First-principles data

- BH3(ads) → BH2(ads) + H(ads) on Rh(111) at a Cl precoverage of 7.0 nm⁻², supercell area of 1.01 nm²: harmonic transition-state theory on r²SCAN+rVV10//rev-vdW-DF2 (remark: the same calculation in rev-vdW-DF2 missed its lab check on clean surfaces' barriers; any barrier to entering the layer is left out; the slab's lower magnetic state isn't used) common logarithm of the reaction probability per surface collision from the gas phase at 300 °C, layer blocking not included 0.0
- the reaction MoOCl4* → MoCl4* + O* on Mo(110) precovered with 23.2 B per nm², 1.12 nm² cell: harmonic transition-state theory on RPBE//rev-vdW-DF2 (remark: an earlier saddle may be higher; may be too fast, as any rise to the separated fragments isn't counted) log10 of the fraction of gas-phase collisions with the surface that lead to reaction at 300 °C -4.3
- reaction Ru(PhEt)(chd)* → Ru(cyclo[CH2CHCHCHCHCH])(PhEt)* + H* on Ru(0001) precovered with 3.8 NH per nm², 1.59 nm² cell, PhEt: ethylbenzene, chd: 1,3-cyclohexadiene: harmonic transition-state theory on RPBE//rev-vdW-DF2 (remark: any barrier to entering the layer is left out; may be too fast, as any rise to the separated fragments isn't counted) common logarithm of the reaction probability per surface collision from the gas phase at 300 °C, layer blocking not included -18.9